DFT results

cubic Ti4C3N (No. 221), V(N)⁰ center, N-rich | r²SCAN | unrelaxed E_form: 3.86 eV | change in total magnetic moment: 0.0 μB
rhombohedral Mg2P2Se6 (No. 148), V(Mg)⁰ center, Mg-rich | r2SCAN+rVV10 | unrelaxed E_form: 5.14 eV | change in total magnetic moment: 2 μB
tetragonal CuGaCl4 (No. 112), V(Cl)⁰ center, Cl-rich | r²SCAN | unrelaxed E_form: 3.59 eV | change in total magnetic moment: 1 μB
BaMnAsF (P4/nmm), neutral Ba vacancy, Ba-rich | r²SCAN | unrelaxed E_form: 6.35 eV | change in total magnetic moment: 0.0 μB
monoclinic LaCoC2 (No. 9), V(Co)⁰ center, Co-rich | r²SCAN | unrelaxed E_form: 1.73 eV | change in total magnetic moment: 0.0 μB
CuAl2-type Ta2Ni (No. 140), V(Ni)⁰ center, Ni-rich | r²SCAN | unrelaxed E_form: 2.97 eV | change in total magnetic moment: 0.0 μB
Y5PdAl4 (P4/mmm), neutral Pd vacancy, Pd-rich | r²SCAN | unrelaxed E_form: 2.22 eV | change in total magnetic moment: 0.0 μB
orthorhombic Ca2HfO4 (No. 55), V(Ca)⁰ center, Ca-rich | r²SCAN | unrelaxed E_form: 10.91 eV
orthorhombic ZrSi2 (zirconium disilicide) (No. 62), V(Si)⁰ center, site 4c at 0.17 0.25 0.82, Si-rich | r²SCAN | unrelaxed E_form: 1.70 eV | change in total magnetic moment: 0.0 μB
monoclinic ordered In0.5Ga0.5F2 (No. 15), V(F)⁰ center, site 8f at 0.11 0.37 0.92, F-rich | r²SCAN | unrelaxed E_form: 5.44 eV | change in total magnetic moment: 1 μB
Zr5CuSn3 (P63/mcm), neutral Zr vacancy, site 6g at 0.26 0 0.25, Zr-rich | r²SCAN | unrelaxed E_form: 3.16 eV | change in total magnetic moment: 0.0 μB
orthorhombic TiCuSi (No. 62), V(Ti)⁰ center, Ti-rich | r²SCAN | unrelaxed E_form: 3.08 eV | change in total magnetic moment: 0.0 μB
hexagonal tungsten silicide (No. 180), V(W)⁰ center, W-rich | r²SCAN | unrelaxed E_form: 2.53 eV | change in total magnetic moment: 0.0 μB
tetragonal TiPt8 (No. 139), V(Ti)⁰ center, Ti-rich | r²SCAN | unrelaxed E_form: 4.97 eV | change in total magnetic moment: 0.0 μB
tetragonal AgBSe2 (No. 122), V(Se)⁰ center, Se-rich | r²SCAN (remark: ends as Ag on Se's site beside a vacancy of Ag) | unrelaxed E_form: 4.14 eV | change in total magnetic moment: 0.0 μB
tetragonal Zr5AlPb2 (No. 140), V(Pb)⁰ center, Pb-rich | r²SCAN | unrelaxed E_form: 3.53 eV | change in total magnetic moment: -0.5 μB
trigonal BaBiNbO6 (No. 163), V(Bi)⁰ center, Bi-rich | r²SCAN | unrelaxed E_form: 10.43 eV | change in total magnetic moment: 1 μB
chalcopyrite CuAlSe2 (I-42d), neutral Cu vacancy, Cu-rich | r²SCAN | unrelaxed E_form: 0.41 eV
tetragonal NaIr2P2 (No. 139), V(Na)⁰ center, Na-rich | r²SCAN | unrelaxed E_form: 1.24 eV | change in total magnetic moment: 0.0 μB
orthorhombic La4FeSb2S10 (No. 57), V(S)⁰ center, site 8e at 0.21 0.59 0.6, S-rich | r²SCAN | unrelaxed E_form: 2.47 eV | change in total magnetic moment: 0.0 μB
thiospinel CuIr2S4 (Fd-3m), neutral Ir vacancy, Ir-rich | r²SCAN | unrelaxed E_form: 3.29 eV | change in total magnetic moment: 0.0 μB
tetragonal Zr3Ge (No. 86), V(Zr)⁰ center, site 8g at 0.03 0.57 0.24, Zr-rich | r²SCAN | unrelaxed E_form: 2.91 eV | change in total magnetic moment: 0.2 μB
orthorhombic FeCo6Al5 (No. 65), V(Co)⁰ center, site 8n at 0 0.17 0.25, Co-rich | r²SCAN | unrelaxed E_form: 1.63 eV | change in total magnetic moment: 1.1 μB
Ti2CN (P4/mmm), neutral C vacancy, C-rich | r²SCAN | unrelaxed E_form: 1.44 eV | change in total magnetic moment: 0.0 μB
cubic Ti4Mn2N (No. 227), V(Mn)⁰ center, Mn-rich | r²SCAN | unrelaxed E_form: 1.96 eV | change in total magnetic moment: -0.7 μB
tetragonal HfVGe (No. 129), Vac(V)⁰ center, V-rich | r²SCAN | unrelaxed E_form: 2.40 eV | change in total magnetic moment: 1.4 μB
cubic CaNi7O12 (No. 204), V(O)⁰ center, O-rich | r2SCAN+U | unrelaxed E_form: 1.98 eV | change in total magnetic moment: 2 μB
orthorhombic dichromium boride, V(Cr)⁰ center, site 16g at 0.12 0.12 0.54, Cr-rich | r²SCAN | unrelaxed E_form: 3.16 eV | change in total magnetic moment: 1.1 μB
HfZrMnIr (F-43m), neutral Mn vacancy, Mn-rich | r²SCAN | unrelaxed E_form: 0.08 eV | change in total magnetic moment: 0.0 μB
MoPt2-type VPt2, Vac(V)⁰ center, V-rich | r²SCAN | unrelaxed E_form: 3.41 eV | change in total magnetic moment: 0.7 μB
monoclinic Co2PdTa4Se12 (No. 12), V(Co)⁰ center, Co-rich | r2SCAN+rVV10 | unrelaxed E_form: 2.29 eV | change in total magnetic moment: 0.0 μB
tetragonal Tm2Pd2In (No. 127), V(Tm)⁰ center, Tm-rich | r²SCAN | unrelaxed E_form: 3.53 eV | net magnetic moment change without the 4f contribution: 0.0 μB